r2SCAN meta-GGA run on Pd1 Sb1 U1 (P6_3/mmc) finished: 5s orbital population per Sb atom (occupied states) = 1.4, centre of gravity of the occupied Sb 5s states with respect to the Fermi energy = -10.09 eV, 5p orbital population per Sb atom (occupied states) = 3.5, centre of gravity of the occupied Sb 5p states with respect to the Fermi energy = -3.22 eV